Calculated properties

At the DFT-LDA level, SnHfGe₂O₈ [No. 35] shows an energy of formation of -2.42 eV/atom.
At the DFT (PBE) level, NiCoAs₂ [No. 164] (-2.4% [112̄0] uniaxial strain) shows a lowest optical phonon at the zone centre (negative if imaginary) of 111.2 cm⁻¹.
According to PBE+U, FeMn₆O₈ [No. 12] has a volume of 14.6 Å³/atom.
At the DFT (PBE) level, BiSnCo₂ [No. 4] (4 GPa) shows a lattice constant a of 5.126 Å, a lattice constant b of 5.098 Å, a lattice constant c of 5.282 Å, a density of 10.90 g/cm³, a mean distance to the nearest neighbour of 2.578 Å and a mean distance from the Sn site to its 13 nearest neighbours of 2.987 Å.